DFT results

At the r2SCAN on HSE06 geometries level, Ga-site Na in beta-gallium oxide (space group No. 12) (charge -1, spin 1/2, on the Ga site with 6 O at a mean 2.00 Å, about C1 symmetry, nucleus: Na with 6 O at 2.11 to 2.28 Å, part of the defect, 2.28 Å from the atom with the most spin) (remark: the isotropic part lacks core polarization) shows an a_iso(²³Na) of -5.17 MHz and an anisotropic HFCC b for Na-23 (A_parallel = a + 2b) of 2.25 MHz. According to PBEsol on HSE06 geometries, Ga-site Na in wurtzite gallium nitride (charge 0, spin 1, about Cs symmetry, nucleus: Na with 4 N at 2.18 to 2.25 Å, part of the defect, 2.25 Å from the atom with the most spin) (remark: the isotropic part lacks core polarization) has an a_iso(²³Na) of -16.0 MHz and an anisotropic HFCC b for Na-23 (A_parallel = a + 2b) of -4.31 MHz.